DFT results

Compound	Symmetry	System	Method	Remark	Result	experiment
2H β-gallium(II) selenide	-	free-standing 2D crystal, 2 layers	MS2	-	VBM depth below vacuum 5.72 eV	GaSe (phase not stated): ionisation energy 5.4 eV
AlNi2O4	I41/amd	Fe_Ni, 1 in 8	GGA-PBE	not the ground state	cell parameter a 5.751 Å; length of lattice vector c 8.332 Å; mean dopant–neighbour distance over the 6 closest atoms 2.032 Å; ΔV_atom/V_atom 1.005 %	-
Al2GaH9	P-3m1	-	GGA-PBE	-	volume per atom 10.4 Å³/atom	-
HfSSe	Cm	-	PBE+D3(BJ)	-	cell parameter a 13.44 Å; b-axis length 3.658 Å; length of lattice vector c 8.726 Å; crystallographic density Dx 6.978 g/cm3; nearest-neighbor distance averaged over all atoms 2.569 Å; cell angle beta (conventional cell) 105.5 degrees	-
AlInO3	P63/mmc	(10-10) surface, 11.3 Å film	GGA-PBEsol	-	nearest-neighbor distance averaged over all atoms 1.912 Å; film thickness measured between the outermost atomic centers 10.53 Å; closest atom–atom distance 1.749 Å	-
Mg3Lu	-	(111) film, about 10 Å thick, with Sc for the outermost Lu	LDA	-	N(E) within ~0.2 eV of EF 0.926 states/eV per atom	-
TiSi (titanium monosilicide)	Cmmm	Va_Ti⁰, 32-atom cell, Si-rich	r²SCAN	-	E_f 0.50 eV	-
ZrTeSe	-	free-standing 2D crystal	HSE	doubtful: so small a gap may close between the k-points	computed electronic band gap 0.04 eV	-